DFT results

- C14H15N5O4 (space group P-1, triclinic): r2SCAN+rVV10 V/N 9.2 A^3/atom
- Rb3La3PuO8 (space group R-3m, rhombohedral): r2SCAN+U V/N 20.6 A^3/atom